DFT results

According to ωB97M-V/C-PCM//B3LYP-D4 with no outer waters, the aqueous equilibrium [Zn(NO3)2(H2O)4] + NO3⁻ ⇌ [Zn(NO3)3(H2O)3]⁻ + H2O (ligand, in any protonation state: nitrate) (remark: the same calculation in ωB97M-V/SMD missed its lab check) has a log10 K_assoc at T = 25 °C of 1.0. According to rev-vdW-DF2, the reaction NiCp(NO)* → Ni(NO)* + (Cp)* on Ni/Si-terminated NiSi(111) precovered with 7.8 Ni per nm² (periodic surface cell of 1.16 square nanometres) has a d(Ni–C) at the transition state for the bond being cleaved of 2.68 angstrom, an absolute value of the transition-state imaginary frequency, frozen slab of 61 cm-1, a transition-state net Bader charge of the adsorbate of -0.65 e and a ZPE correction to Ea,fwd of -0.01 eV. According to DFT-r2SCAN, an Ti atom inserted into amorphous AlN (q = +4, midgap Fermi level, mean over the most stable site in each supercell) (remark: not checked against measurements; a learned potential made the glass) has a formation energy in the Ti-rich limit (bulk Ti reference) of 1.75 eV and a formation energy with μ_Ti set to the energy of an isolated Ti atom of -2.90 eV. At the PBEsol ΔSCF on r²SCAN+rVV10 geometries level, a C atom (bonded to H and 2 C; one of 4 alike) of intact adsorbed HfCp(NMe2)3 on Si-terminated bare CoSi₂(111) surface (outermost trilayer Si-Co-Si) (at a coverage of 0.91/nm²) (remark: its lab check passed, but had no case like this; partly dissociated, with a bond stretched by over 18%; the hole is probably overscreened in this small cell; a charge-transfer final state, so the main line may lie higher) shows a C 1s core-level binding energy relative to EF (calibrated against one experimental peak) of 284.09 eV. According to DFT-r2SCAN, an O atom (bonded to 1 In and 2 Ga; 2.12 Å from the defect) at interstitial H (charge +1; as a hydroxyl; nearest metals Ga at 2.4 Å, Zn at 2.6 Å, Ga at 2.7 Å, Ga at 3.3 Å and In at 3.4 Å) in a-In–Ga–Zn–O with cation ratio In:Ga:Zn = 1:2:1 (remark: not checked against measurements; a learned potential made the glass; without the cell's charged background, about 0.2 eV higher per unit of positive charge; with the core hole its sign may differ) has an initial-state contribution to the O 1s binding energy shift from the average over O atoms in the defect-free film of 0.07 eV and an initial-state O 1s core-level shift (CLS) from the same atom's binding energy in the pristine structure of 0.23 eV. According to r²SCAN+rVV10, tin-doped 2H-MoS₂ (P63/mmc) at a doping level of 7.7×10²⁰ atoms/cm³ (4.17% Mo-site substitution) (bulk layered crystal, periodic array of neutral dopants, at the undoped r2SCAN+rVV10 lattice, site symmetry mm2) (remark: not checked against measurements; another form is close in energy, and other methods may prefer it) has an avg. NN bond length at the Sn atom of 2.529 angstrom, a d_min(Sn–NN) of 2.516 angstrom, a d_max(Sn–NN) of 2.554 angstrom, a magnitude of the Sn off-centring from the lattice site of 0.03 angstrom, a total magnetization per dopant atom of 1.95 Bohr magnetons and an average distance from the original host atom to its nearest neighbors before substitution of 2.405 angstrom. According to r²SCAN+rVV10//rev-vdW-DF2, the reaction C2H6* → 2 CH3* on Al/Cu-terminated η2-CuAl(001) (axes b < c < a) (remark: the same calculation in rev-vdW-DF2 missed its lab check) has a barrier height from the adsorbed reactant to the transition state of 2.32 eV and an ETS − E(gas-phase reactant) of 2.08 eV. According to TASK on r²SCAN+rVV10 geometries, ferroelectric t-BaTiO₃(001) (P4mm) between (001)-oriented platinum plates with no voltage across them (17 cation planes, terminated by BaO, fcc Pt lattice-matched to the film, abrupt interfaces, single-domain polarization, all outermost cations at the top interface substituted by Sr, downward polarization (away from the top)) (remark: the same calculation in HSE06 missed its lab check) has an n-type SBH (polarization away from the interface) of 1.09 eV, an electron Schottky barrier height with polarization pointing toward the interface of 1.39 eV, a hole injection barrier at the electrode from which the polarization points away of 1.54 eV and an EF − EV at the interface that the polarisation points towards of 1.23 eV.